Calculated properties

LaYTl2S4 (P2/m, no. 10) ((001) plane strained biaxially by +0.8%) was studied in LAK, where its calculated smallest direct gap equals 2.468 eV.